DFT results

According to PBEsol+SOC, hexagonal U$_{2}$Ni$_{3}$Al (P6$_{3}$/mmc) (remark: doubtful) has a total magnetic moment per atom of 0.2 μB/atom.